{"formula": "zinc-blende GaAs", "case": "O-on-As substitution adjacent to the H interstitial, charge +1, spin 1/2, about Cs symmetry, nucleus: As with 4 Ga at 2.45 to 2.46 Å, 2.45 Å from the atom with the most spin", "xc": "HSE06", "remark": "this charge is never the stable one; the isotropic part lacks core polarization; in a test radical the isotropic part was over 25% off the all-electron value", "principal HFCC A(⁷⁵As), smallest in magnitude [MHz]": 33.2, "principal HFCC A(⁷⁵As), intermediate in magnitude [MHz]": 37.1, "principal HFCC A(⁷⁵As), greatest in magnitude [MHz]": 77.3}